DFT results

| Formula | System | Theory | Remark | Result |
|---|---|---|---|---|
| amorphous HfO₂ surface with an OH density of 6.7 nm⁻² | reaction O-H* + SiMe2(C2H4CF3)(NMe2) → O-SiMe2(C2H4CF3)* + HNMe2 (SiMe2(C2H4CF3)(NMe2) = (dimethylamino)dimethyl(3,3,3-trifluoropropyl)silane), at a gas pressure of 10 Pa, in a 1.19 nm² simulation cell | transition-state theory on r2SCAN+rVV10 | this method missed its lab check on sticking probabilities; a higher saddle may lie on the way; an upper limit; one patch of a glass that a learned potential made | Arrhenius activation energy of the reaction from the adsorbed state at 250 °C 0.99 eV; log10 of the first-order pre-exponential factor for reaction of the adsorbed species in s⁻¹ at 250 °C 12.2; log10 of the surface reaction rate constant relative to the adsorbed state, k in s⁻¹, T = 250 °C 2.6; log10 γ (γ = reaction probability per collision) at 250 °C -5.7 |
| clean Ru(0001) | reaction Ru(tmm)(CO)3 → Ru(tmm)(CO)2* + CO* (Ru(tmm)(CO)3 = tricarbonyl(trimethylenemethane)ruthenium) at a full inhibitor layer of 1-hexene (bound by BuCHCH2 → C6H11* + ½ H2; 4.4 per nm²), 1.57 nm² periodic slab model | rev-vdW-DF2//r2SCAN+rVV10 | not checked against measurements; an unconfirmed saddle; the inhibitors move aside, over an unknown barrier; the top may be a constrained point on the way into the layer | saddle-point energy relative to the isolated reactants 0.38 eV; ETS − EIS, with the adsorbed state as initial state (IS) 0.82 eV; transition-state energy difference between the inhibited and uninhibited surfaces (inhibited − uninhibited, each at its best site) 3.71 eV |
| bare Cu(110) | HfCl4 adsorbed on a full inhibitor layer of butanethiol (bound by BuSH → C4H9S* + ½ H2; 5.6 per nm²), less one molecule per cell,, 1.08 nm² cell, gas at 10 Pa | transition-state theory on optB88-vdW//r2SCAN+rVV10 | not checked against measurements; with estimated vibrations | log₁₀ of the equilibrium fractional surface coverage of the undissociated molecule at 250 °C, reactions excluded -7.4 |
| bare amorphous Al₂O₃ surface | bis(cyclopentadienyl)ruthenium adsorbed, 1.11 nm² periodic slab model | transition-state theory on rev-vdW-DF2//r2SCAN+rVV10 | this method missed its lab check on desorption; includes a rearrangement of the surface; one patch of a glass that a learned potential made | Ea(molecular desorption, 250 °C) in the Arrhenius rate law 1.04 eV; log10 of the rate constant for non-dissociative desorption in s⁻¹ at 150 °C 4.8; log10 of the rate constant for non-dissociative desorption in s⁻¹ at 250 °C 7.2; log10 of the rate constant for non-dissociative desorption in s⁻¹ at 350 °C 8.8; log10 of the rate constant for non-dissociative desorption in s⁻¹ at 450 °C 9.9 |